Computed values

Formula  System  Method  Remark  Result
AlN(10-10) passivated with one NH2 group on every outermost Al and one H atom on every outermost N  band of the C-H stretch of CH3 bonded to N (mixed with the antisymmetric C-H stretch of CH3 bonded to N; the 2nd highest in wavenumber of 3 such; one mode per cell) at the reacting site after the step N-H* + Hf(NMe2)4 → N-Hf(NMe2)3* + HNMe2, simulation cell of 0.9 nm²  rev-vdW-DF2  the product may have lower forms  avg. bond length (stretching bonds) 1.111 Å
elementary step cyclo[C(C(CH2)(CH3))CHCHC(CH3)CHCH]* + O* -> cyclo[C(C(CH2)2)CHCHC(CH3)CHCH]* + OH* on the Ru(10-15) surface  -  harmonic transition-state theory on optB88-vdW//rev-vdW-DF2  the same calculation in rev-vdW-DF2 missed its lab check on barriers  log10(k_f/s⁻¹) at 200 °C, per site at unit coverages -1.6; log10(k_f/s⁻¹) at 300 °C, per site at unit coverages 0.9; log10(k_f/s⁻¹) at 400 °C, per site at unit coverages 2.7; log10 of the site-normalized backward rate constant in s⁻¹ at unit coverages, 300 °C 1.6